r2SCAN run on HfZr2C2 [C2/m] finished: magnetic moment = 0.0 μB/atom
r2SCAN run on La2Ga6AlB [P-3m1] finished: magnetic moment = 0.0 μB/atom
r2SCAN run on Pd3Tl2SeS [R3m] finished: magnetic moment = 0.0 μB/atom
r2SCAN run on Li6Bi2O7 [P2_1/c] finished: magnetic moment = 0.0 μB/atom
r2SCAN run on Y2Ga7 [P-3m1] finished: magnetic moment = 0.0 μB/atom
r2SCAN run on RbGdO2 [R-3m] finished: magnetic moment = 0.0 μB/atom
r2SCAN run on Fe2Ni2Ga [R-3m] finished: magnetic moment = 1.3 μB/atom
r2SCAN run on ZrTe [P4/nmm] finished: magnetic moment = 0.0 μB/atom
r2SCAN run on MoB [Pmma] finished: magnetic moment = 0.0 μB/atom
r2SCAN run on YIrSi [Pnma] finished: magnetic moment = 0.0 μB/atom
r2SCAN run on Sr3Bi4 [Cmcm] finished: magnetic moment = 0.0 μB/atom
r2SCAN+U run on Sr16ZnCo7Nb8O48 [Fm-3m] finished: magnetic moment = 0.0 μB/atom
r2SCAN+rVV10 run on LiPbInO4 [Imma] finished: magnetic moment = 0.0 μB/atom
r2SCAN run on LiCuSb [F-43m] finished: magnetic moment = 0.0 μB/atom
r2SCAN run on Ba5Y8Zn4O21 [I4/m] finished: magnetic moment = 0.0 μB/atom
r2SCAN+rVV10 run on Y3Te2 [Pnma] finished: magnetic moment = 0.0 μB/atom
r2SCAN run on Tb4Pt3Cu [Pm] (remark: 4f moments left out) finished: magnetic moment = 0.0 μB/atom
r2SCAN+rVV10 run on Cu2CdSiTe2S2 [C2] finished: magnetic moment = 0.0 μB/atom
r2SCAN run on Y2Ni5Cu5 [Pmmm] finished: magnetic moment = 0.0 μB/atom
r2SCAN run on TaMn2B4 [Immm] finished: magnetic moment = 0.7 μB/atom
r2SCAN run on Ba4Ca3 [I4/mmm] finished: magnetic moment = 0.0 μB/atom
r2SCAN run on ZrOsP [Pnma] finished: magnetic moment = 0.0 μB/atom
r2SCANh run on Ti15WS32 [R-3m] finished: magnetic moment = 0.0 μB/atom
r2SCAN+rVV10 run on Lu2Te3 [Fddd] finished: magnetic moment = 0.0 μB/atom
r2SCAN run on Sc2OsSn [P4/mmm] finished: magnetic moment = 0.0 μB/atom
r2SCAN run on LuAuGe [P6_3mc] finished: magnetic moment = 0.0 μB/atom
r2SCAN run on RbNa2NbO4 [P2_1/m] finished: magnetic moment = 0.0 μB/atom
r2SCAN run on YCu4Zn8 [I4/mmm] finished: magnetic moment = 0.0 μB/atom
r2SCAN+rVV10 run on HfZrCN [R3m] finished: magnetic moment = 0.0 μB/atom
r2SCAN run on TlMo6S8 [R-3] (remark: the magnetic order is undecided) finished: magnetic moment = 0.1 μB/atom
r2SCAN run on Fe7PdSe16 [R-3] finished: magnetic moment = 0.1 μB/atom
r2SCAN+rVV10 run on Pb31SbSe32 [R3m] finished: magnetic moment = 0.0 μB/atom